Within r2SCAN, BaZnSbF (space group P4/nmm, no. 129) is found to have a DOS at the Fermi level of 0.067 per eV per atom. Rb2TiHF7 (space group P21/m) was studied in r2SCAN, where its average net Bader charge per Rb atom equals 0.93 e, its average net Bader charge per Ti atom equals 2.54 e, its average net Bader charge per H atom equals 0.75 e and its average net Bader charge per F atom equals -0.74 e.